DFT results

## Hf3Ir5B2 [P4/mbm], relaxed using the r2SCAN functional
r2SCAN+SOC results
⟨vF⟩: 7.62 ×10⁵ m/s

## KGa [Pnma], r2SCAN-relaxed structure, b < c < a
PBEsol results
⟨vF⟩: 4.91 ×10⁵ m/s

## YCBr [C2/m], DFT-r2SCAN optimised structure, b0 < a0 < c0
HSE06 results
remark: without dispersion, so weakly bound layers or chains may lie too far apart
⟨vF⟩: 8.20 ×10⁵ m/s

## Zr4CuP [P4/mcc], relaxed using the r2SCAN functional
PBEsol results
⟨vF⟩: 2.89 ×10⁵ m/s

## CaGaSn [P63/mmc], r2SCAN structure
PBEsol results
⟨vF⟩: 5.31 ×10⁵ m/s

## NbRu [P4/mmm], r2SCAN structure
PBEsol results
remark: the lattice has imaginary phonons at 295 K in one or more functionals
⟨vF⟩: 5.39 ×10⁵ m/s

## BiRe2O6 [C2/c], r2SCAN-relaxed structure, b < c < a
r2SCAN results
⟨vF⟩: 3.54 ×10⁵ m/s

## Ca2Pd2Cd [Immm], r²SCAN geometry, a < b < c setting
r2SCAN+SOC results
⟨vF⟩: 7.69 ×10⁵ m/s